DFT results

AgAuI2Cl2 in C2/c
functional: r2SCAN+D4
CBM effective mass: 1.26 m0

Fe₂Ga₂S₅ in P3̄m1
functional: r2SCAN+rVV10
CBM effective mass: 1.99 m0

AgBiS2 in Fd-3m
functional: r2SCAN+rVV10
CBM effective mass: 0.27 m0

AlSe in P6₃/mmc
functional: r2SCAN
CBM effective mass: 0.63 m0

CaY₂H₄O₂ in Imm2
functional: r2SCAN
CBM effective mass: 0.60 m0

Zn4BeO5 in I-4
functional: r2SCAN
CBM effective mass: 0.28 m0

NaBaBi in P6̄2m
functional: r2SCAN+rVV10
CBM effective mass: 0.13 m0

HfSb₂O₆ in P3
functional: r2SCAN+D4
CBM effective mass: 0.70 m0

Li₂MgZnSb₂ in Pmc2₁
functional: r2SCAN
CBM effective mass: 0.25 m0

AlHS in P3m1
functional: r2SCAN
CBM effective mass: 0.53 m0

SrSnS₃ in Pnma
functional: r2SCAN
CBM effective mass: 0.66 m0

ZrMo₂O₈ in C2/m
functional: r2SCAN+rVV10
CBM effective mass: 1.09 m0

Y2CI2 in R-3m
functional: r2SCAN+D4
CBM effective mass: 0.55 m0

stannite Cu₂ZnSiTe₄ in I4̄2m
functional: r2SCAN
CBM effective mass: 0.23 m0

Sb₂(AsO₄)(PO₄) in P2₁/m
functional: r2SCAN
CBM effective mass: 1.26 m0

RaBaSn₂O₆ in Fm3̄m
functional: r2SCAN
CBM effective mass: 0.18 m0

NaGeAs in P63mc
functional: r2SCAN+rVV10
CBM effective mass: 0.26 m0

Ba₂ZnTeO₆ in Fm3̄m
functional: r2SCAN+rVV10
CBM effective mass: 0.25 m0

Sr₂BiNbO₆ in Pc
functional: r2SCAN
CBM effective mass: 1.07 m0

scheelite-type NaYMo₂O₈ in I4̄
functional: r2SCAN
CBM effective mass: 2.32 m0

Rb2HfBr6 in P63mc
functional: r2SCAN+rVV10
CBM effective mass: 2.90 m0

SrP in P6̄2m
functional: r2SCAN
CBM effective mass: 0.34 m0

YHfTaO₆ in Pc
functional: r2SCAN
CBM effective mass: 3.29 m0

CrSI in P4₂/mmc
functional: r2SCAN
CBM effective mass: 0.30 m0

orthorhombic SnS in Pnma
functional: r2SCAN
CBM effective mass: 0.27 m0
measured: electron mass 0.45 m_e (orthorhombic, density-of-states)

Na2ZnGeO4 in Pc
functional: r2SCAN
CBM effective mass: 0.39 m0

Ba₂HfPoO₆ in Fm3̄m
functional: r2SCAN
CBM effective mass: 1.04 m0

ZrIBr in C2/m
functional: r2SCAN+rVV10
CBM effective mass: 1.15 m0

Hf5Se2S13 in P21/m
functional: r2SCAN
CBM effective mass: 0.38 m0

Ba₇TiSn₆O₂₁ in R3̄
functional: r2SCAN
CBM effective mass: 0.28 m0

Li5ReO6 in C2/m
functional: r2SCAN
CBM effective mass: 1.95 m0

SrTiN₂ in P4/nmm
functional: r2SCAN
CBM effective mass: 0.34 m0